Computed values

Q: What does HSE06@PBE give for the (110) facet of ZnBa$_{3}$P$_{2}$S (P4/mmm, #123) (film thickness 6.6 Å)?
A: The computed band gap is 1.5 eV.

Task: estimate the DFT-PBE result for K substituting for Sr in matlockite-type SrFCl (P4/nmm) (1 in 8).
Answer: net spin moment of the cell 1 μB and largest spin moment on one atom 0.125 μB

Task: estimate the DFT-PBE result for P substituting for Ge in SnGe (F-43m) (12.5% P).
Answer: density of states within about 0.4 eV of the Fermi level 0.166 states/eV per atom

Q: What does PET-OMat-S (machine-learned potential) give for the (110) surface of MnAu2Al (Fm-3m) (4.5 Å film)?
A: The surface energy is 0.9 J/m².

Task: estimate the DFT-PBEsol result for ordered ZnS$_{0.8}$Te$_{0.2}$ (I-4m2, #119).
Answer: mean electron mass 0.15 electron masses

Task: estimate the r2SCAN+rVV10 result for S at the I position (SI) (site 2 of 3) in a sheet of ordered MgI$_{0.75}$Br$_{1.25}$ (16.7% S doping).
Answer: ionization potential 6.7 eV

Task: estimate the DFT-PBE result for a sheet of W2MoS5Se (Cm) (1 layer) (remark: doubtful: it includes the strain energy of another functional's geometry).
Answer: energy of formation -0.8 eV per atom

Q: What does optB88-vdW give for ordered Si$_{0.5}$Ge$_{0.25}$Sn$_{0.25}$ (P3m1, #156)?
A: The density of states within about 0.4 eV of the Fermi level is 0.078 states/eV per atom.

Q: What does DFT-PBE give for Ta substituting for Pt in a sheet of PtTe2 (1 in 12)?
A: The electron affinity is 4.2 eV.

Q: What does revTPSS give for InGaSe2 (R3m)?
A: The hole mass (harmonic mean over directions) is 0.151 m_e.

Q: What does DFT-r2SCAN give for the (010) facet of ordered W$_{0.5}$Mo$_{0.5}$O$_{2}$ (Cmmm, #65) (film thickness 10.5 Å)?
A: The work function is 5.1 eV.

Task: estimate the MACE-MPA-0 (machine-learned potential) result for FeCo6 (R-3m).
Answer: energy of formation 0.0 eV per atom